Simulation summary

orthorhombic BaSrZnBi$_{2}$ (Cmc2$_{1}$, #36) was studied in r²SCAN (remark: doubtful: the gap is so narrow that the bands may be inverted), where its hole conductivity effective mass (directional harmonic mean) equals 0.147 mₑ.
Within AM05, trigonal lanthanum lutetium oxide (P3m1, #156) (+0.75% uniaxial deformation along [11$\bar{2}$0]) is found to have a hole conductivity effective mass (directional harmonic mean) of 1.097 mₑ.
Within PBEsol+D3, carbon dioxide phase III (at a pressure of 2 GPa) is found to have a hole conductivity effective mass (directional harmonic mean) of 2.268 mₑ.
Within HSE06+D3(BJ), monoclinic C$_{2}$H$_{6}$Zn (P2$_{1}$/c, #14) (remark: doubtful) is found to have a hole conductivity effective mass (directional harmonic mean) of 2.149 mₑ.
monoclinic Mg$_{3}$In$_{2}$P$_{4}$ (C2/c, #15) (at a pressure of 6 GPa) was studied in r²SCAN, where its hole conductivity effective mass (directional harmonic mean) equals 0.515 mₑ.
Within TASK, orthorhombic Li$_{2}$HgSiS$_{2}$Se$_{2}$ (Fmm2, #42) (remark: doubtful) is found to have a hole conductivity effective mass (directional harmonic mean) of 1.119 mₑ.
tetragonal Ca$_{4}$Ti$_{3}$O$_{10}$ (I4/mmm, #139) (at a pressure of 20 GPa) was studied in PBEsol, where its hole conductivity effective mass (directional harmonic mean) equals 1.191 mₑ.
wurtzite cadmium selenide (sheared by +2.25% between the [0001] and [11$\bar{2}$0] axes) was studied in PBEsol, where its hole conductivity effective mass (directional harmonic mean) equals 0.164 mₑ, its elastic strain energy equals 0.572 meV/atom and its shear stress τ equals 0.290 GPa. In the lab, unstrained CdSe (P63mc) shows a hole mass of 0.6 m_e.
Within r²SCAN+D3(BJ), triclinic C$_{4}$H$_{6}$N$_{4}$O$_{3}$S$_{2}$ (P$\bar{1}$, #2) ((100)-plane biaxial strain: -1%) (remark: doubtful) is found to have a hole conductivity effective mass (directional harmonic mean) of 5.950 mₑ.
Within HSE06, ScIn2GaN4 (Cmmm) (remark: doubtful) is found to have a hole conductivity effective mass (directional harmonic mean) of 0.440 mₑ.
Within r²SCAN+D3(BJ), monoclinic K$_{2}$AgAuTe$_{2}$ (C2/m, #12) is found to have a hole conductivity effective mass (directional harmonic mean) of 0.631 mₑ.
Within PBEsol, Ba2ZnWO6 (Fm-3m) (remark: doubtful) is found to have a hole conductivity effective mass (directional harmonic mean) of 0.820 mₑ.